At the PBE level, boron nitride (P-6m2) (remark: doubtful: it includes the strain energy of another functional's geometry) shows an energy relative to the wurtzite structure of 2510 meV/atom.
At the WC level, layered hexagonal aluminium nitride (P63/mmc) shows an energy relative to the wurtzite structure of 96.28 meV/atom.
At the optB88-vdW level, 4H-zinc monosulfide (started as P63mc (form 1)) shows an energy relative to the wurtzite structure of -2.31 meV/atom.
At the PBE level, cadmium monosulfide (P-6m2) (remark: doubtful: it includes the strain energy of another functional's geometry) shows an energy relative to the wurtzite structure of 331.4 meV/atom.
According to PBEsol, gallium mononitride (P63/mmc) has an energy relative to the wurtzite structure of 567.7 meV/atom.
At the PBE+D3(BJ) level, body-centered tetragonal zinc monoxide shows an energy relative to the wurtzite structure of 33.54 meV/atom.
According to LDA, indium mononitride (P63/mmc) has an energy relative to the wurtzite structure of 338.2 meV/atom.